Simulation summary

As measured, unstrained NaBr (B1, Fm-3m) has a refractive index of 1.6412 (at 589 nm). As measured, unstrained NaBr (NaCl structure, Fm-3m) has an electronic permittivity of 2.62 (square of refractive index). B1 sodium bromide (under uniaxial strain of +1% in the [001] direction) was studied in PBEsol+D3(BJ), where its lowest q = 0 optical phonon frequency ν_opt (minus sign if imaginary) equals 145.6 cm^-1, its average high-frequency dielectric constant equals 3.002, its isotropically averaged refractive index n(λ → ∞) equals 1.732 and its birefringence (n_e − n_o) equals 0.000.
Measurements on CuAlTe2 (I-42d) find a band gap of 2.06 eV (chalcopyrite, 300 K). Within DFT (PBEsol), copper aluminium ditelluride (CuAlTe₂) [I4̄2d, no. 122] is found to have a calculated minimum direct energy gap of 1.146 eV.